Calculated properties

monoclinic ordered SnS$_{1.75}$Se$_{0.25}$ (Pm) by PET-OMAD-S+D3(BJ) (machine-learned potential) => lowest zone-center optical phonon frequency (negative if imaginary) 35.37 cm⁻¹